First-principles data

Within r²SCAN, an In–vacancy defect pair (In_Ga–Vac_N) in wurtzite GaN [P63mc] (charge +3, atom: N with 3 Ga at 1.92 to 1.97 Å and 1 In at 2.07 Å, 2.1 Å from the defect) is found to have a ground-state partial charge on nitrogen from Bader analysis of -1.55 e and a change in N Bader charge relative to the perfect crystal of 0.06 e.